[r2SCAN+rVV10] CsK2Ag3P2 (R-3m): net magnetic moment μ = 0.00 Bohr magnetons per atom
[HSE06] Ba9Dy4Ga2O18 (Fmmm) (remark: 4f moments left out): net magnetic moment μ = 0.00 Bohr magnetons per atom